HfTaSi2CGe3 (Cm) by LDA (remark: doubtful: it includes the strain energy of another functional's geometry) => ΔH_f 0.1 eV per atom
BaSrLa2Pt8 (Immm) by BEEF-vdW => ΔH_f -0.9 eV per atom
K3NaN4Cl2 (Cm) by BEEF-vdW (remark: doubtful: it includes the strain energy of another functional's geometry) => ΔH_f -0.9 eV per atom
Sc3HfN4 (Cmmm) by PBEsol => ΔH_f -2.1 eV per atom